Experiment gives MgTiO3 (R-3) a formation enthalpy of -3.259 eV/atom (geikielite). At the hybrid DFT (HSE06) level, geikielite (magnesium titanate) (space group R-3) shows an enthalpy of formation of -3.10 eV/atom.
According to r²SCAN+U, ZnMnSiO$_4$ (space group R-3) has an enthalpy of formation of -2.43 eV/atom.
At the DFT (r2SCAN) level, CaGa2S4 (space group Imma) shows an enthalpy of formation of -1.09 eV/atom.
At the DFT (r2SCAN) level, GdSeI (space group Pmmn) shows an enthalpy of formation of -1.93 eV/atom.
At the DFT (r2SCAN) level, Sr$_7$Pd$_4$ (space group C2/m) shows an enthalpy of formation of -0.45 eV/atom.
At the DFT (r2SCAN) level, Pd$_5$GaAs (space group P4/mmm) shows an enthalpy of formation of -0.50 eV/atom.
According to r²SCAN+rVV10, alpha-bismuth monobromide has an enthalpy of formation of -0.53 eV/atom.
At the DFT (r2SCAN) level, Gd$_{12}$Nb$_3$VO$_{28}$ (space group C2/m) shows an enthalpy of formation of -3.52 eV/atom.